Simulation summary

We ran DFT-r2SCAN on Ruddlesden-Popper Sr3Mn2O7 and found that its density is 5.59 g/cm³, its energy above competing phases is 13 meV/atom and its cohesive energy is 5.35 eV/atom.

When Zr3Sn2 [P4/mbm] is calculated with DFT-r2SCAN, the density is 7.43 g/cm³, the energy above competing phases is 65 meV/atom, the cohesive energy is 5.29 eV/atom and the states at Fermi level is 0.79 per eV per atom.

We ran r2SCAN+U on YTi2O5 [Pmn21] and found that its density is 4.30 g/cm³ and its energy above competing phases is 71 meV/atom.

When Sc2Co3Ge5 [Cmc21] is calculated with DFT-r2SCAN, the density is 7.09 g/cm³, the energy above competing phases is 22 meV/atom, the cohesive energy is 4.59 eV/atom and the states at Fermi level is 0.45 per eV per atom.

When PrMg3Ni [Cmmm] is calculated with DFT-r2SCAN, the density is 4.04 g/cm³, the energy above competing phases is 21 meV/atom and the states at Fermi level is 0.68 per eV per atom.

We ran DFT-r2SCAN on K2Ti2O5 (potassium dititanate) [C2/m] and found that its density is 3.01 g/cm³, its energy above competing phases is 0 meV/atom and its cohesive energy is 5.72 eV/atom.

We ran r2SCAN+rVV10 on LiPmSb2 [P4/nmm] and found that its density is 6.54 g/cm³, its energy above competing phases is -22 meV/atom and its states at Fermi level is 0.24 per eV per atom.

We ran DFT-r2SCAN on CePtSi2 [Cmcm] and found that its density is 8.54 g/cm³, its energy above competing phases is -20 meV/atom, its cohesive energy is 5.82 eV/atom and its states at Fermi level is 0.65 per eV per atom.